Simulation summary

Calculations on Fe3Se in Cmcm with WC yield a net magnetic moment of 1.96 μB per atom.
With BEEF-vdW, we obtain for ReSSe3Ti in P3m1 a net magnetic moment of 0.09 μB per atom.
Calculations on CeCl2H in P63/mmc with r2SCAN+D3(BJ) (remark: doubtful: the cell isn't fully relaxed) yield a net magnetic moment of 0.25 μB per atom.
Calculations on CeCuOS in P4/nmm with PBEsol+SOC yield a net magnetic moment of 0.23 μB per atom.
With mTASK, we obtain for Co3FePt2 in P2/m a net magnetic moment of 1.66 μB per atom.
With DFT (r2SCAN), we obtain for H6MnNa3 in R-3 (under biaxial strain of -1.2% in the (11-20) plane) a net magnetic moment of 0.20 μB per atom.
Calculations on NbCoNiAl in F-43m (at 6 GPa) with DFT (r2SCAN) yield a net magnetic moment of 0.40 μB per atom.
With DFT-PBEsol, we obtain for CrCo2 in C2/m (on the lattice of CrRh2) (remark: doubtful) a net magnetic moment of 0.64 μB per atom.
With v2-sregTM, we obtain for AsBaMn2Sb in I4mm (remark: not the ground state) a net magnetic moment of 0.88 μB per atom.
Calculations on Cu2ScTi in Pmma with hybrid DFT (HSE06) yield a net magnetic moment of 0.24 μB per atom.
Calculations on BiMn2 in P4/nmm with WC (remark: not the ground state) yield a net magnetic moment of 1.57 μB per atom.
With SCAN+rVV10, we obtain for CoNZn3 in P4/mmm ([001] axis strained uniaxially by -2%) a net magnetic moment of 0.16 μB per atom.
With DFT (LDA), we obtain for BaCrF6 in R-3m (at 12 gigapascals) a net magnetic moment of 0.25 μB per atom.
Calculations on CuO6V2 in P-1 ([001] axis strained uniaxially by -1%) with hybrid DFT (HSE06) yield a net magnetic moment of 0.11 μB per atom.
Calculations on MnNi2 in C2/m with BLYP (remark: not the ground state) yield a net magnetic moment of 1.49 μB per atom.
With HSE03, we obtain for 2H-S2V a net magnetic moment of 0.33 μB per atom.
With AM05, we obtain for Au3Mn4Rh in I4/mmm (remark: not the ground state) a net magnetic moment of 2.07 μB per atom.
Calculations on Ni7Al in I4/mmm (+0.75% biaxial strain in the (100) plane) with DFT (r2SCAN) yield a net magnetic moment of 0.48 μB per atom.
Calculations on F6MnNbRb2 in Fm-3m with SCAN+rVV10 (remark: doubtful: a reported test of magnetic order or of stability may not show what is said of it) yield a net magnetic moment of 0.20 μB per atom.
With hybrid DFT (HSE06), we obtain for As2Cr3O2Sr2 in I-4m2 (-3% (001) biaxial strain, out-of-plane dimension fixed) a net magnetic moment of 0.37 μB per atom.
Calculations on AgErS2 in R-3m with DFT (r2SCAN) yield a net magnetic moment of 0.75 μB per atom.
With r2SCAN+SOC, we obtain for CrIr3 in Pm-3m (-1.5% biaxial strain in the (110) plane) a net magnetic moment of 0.35 μB per atom.
Calculations on isoferroplatinum (FePt3) (under biaxial strain of +0.8% in the (001) plane) with DFT (r2SCAN) (remark: not the ground state) yield a net magnetic moment of 1.19 μB per atom. In experiments on unstrained FePt3 (disordered fcc, Fm-3m), the saturation moment per atom is 1 μB (disordered by cold working, low temperature).
With PBEsol+SOC, we obtain for W3Fe5 in P4/mmm (at 3 GPa) a net magnetic moment of 1.17 μB per atom.
Calculations on B2FeTi in Amm2 with MS-B86bl yield a net magnetic moment of 0.46 μB per atom.
With hybrid DFT (HSE06), we obtain for HfPtS6V in P3m1 (cell parameters taken from HfNbPtS6) a net magnetic moment of 0.11 μB per atom.
Calculations on Fe2InRe in Fm-3m (cell parameters taken from MnFe2In) with DFT (LDA) yield a net magnetic moment of 0.44 μB per atom.
With vdW-DF2, we obtain for Co2AlSi in Fm-3m (+1.6% biaxial strain in the (110) plane) a net magnetic moment of 0.29 μB per atom.
Calculations on Br4Co3F4Ni in Cm with r2SCAN+rVV10 yield a net magnetic moment of 0.92 μB per atom.
Calculations on CrRh3 in Pm-3m with rVV10 yield a net magnetic moment of 0.30 μB per atom.
With r2SCAN+rVV10, we obtain for CrPt5 in P4/mmm a net magnetic moment of 0.39 μB per atom.
Calculations on GaInMo2O6 in Pm with hybrid DFT (HSE06) yield a net magnetic moment of 0.40 μB per atom.